Calculated properties

compound, symmetry, functional, "calculated direct gap Eg,dir [eV]"
GeZrO3, Amm2, DFT-LDA, 2.970